Simulation summary

Formula; System; Method; Remark; Result
aminated m-HfO2(001) with 3.8 bridging NH2/nm² and 3.8 bridging OH/nm²; C atom (bonded to O and 2 C, and to N of the surface) of intact adsorbed hexafluoroacetylacetone (enol), surface coverage 0.95 nm⁻²; r²SCAN+rVV10; "the surface is metastable, as it has a lower form; at best metastable, as a reacted form is lower; a bond of the surface opens"; "bond length C-O 1.38 Å; shortest bond length C-C 1.51 Å; longest bond length C-C 1.55 Å; bond length C-N (to the surface) 1.50 Å; height above the adsorbate-free surface's top heavy atom 1.6 Å"
clean (001) face of TiSi2 in the C54 structure; "C atom (bonded to O and Mo; one of 3 alike) of intact adsorbed Mo(CO)6, surface coverage 0.64 nm⁻²"; r²SCAN+rVV10; "the thin slab distorts; the surface is metastable, as it has a lower form; at best metastable, as a reacted form is lower"; "bond length C-O 1.15 Å; bond length C-Mo 2.02 Å; height above the adsorbate-free surface's top heavy atom 3.7 Å"
bare Pnma-NiSi(010) (shortest cell edge along b); "C atom (bonded to O and Ni, and to Ni of the surface; one of 2 alike) of intact adsorbed Ni(CO)4, surface coverage 0.89 nm⁻²"; r²SCAN+rVV10; "the thin slab distorts; the surface is metastable, as it has a lower form; partly dissociated, with a bond stretched by over 18%; at best metastable, as a reacted form is lower"; "bond length C-O 1.16 Å; bond length C-Ni 1.99 Å; bond length C-Ni (to the surface) 1.86 Å; height above the adsorbate-free surface's top heavy atom 2.1 Å"
clean AlN(10-10) surface; "C atom (in C12H10Co2O6; bonded to O, C and 2 Co) of reacted dicobalt hexacarbonyl tert-butylacetylene (rearranged), surface coverage 0.59 nm⁻²"; r²SCAN+rVV10; other products may be lower; "bond length C-O 1.29 Å; bond length C-C 1.46 Å; shortest bond length C-Co 1.93 Å; longest bond length C-Co 1.94 Å; height above the adsorbate-free surface's top heavy atom 2.4 Å"
α-alumina; (C(Al) + C(Al)) complex, defect charge +4, local symmetry Ci; PBEsol at r²SCAN's lattice; -; "bond length C-O (the 2nd shortest at the defect) 1.271 Å; bond length C-O (the shortest at the defect) 1.271 Å"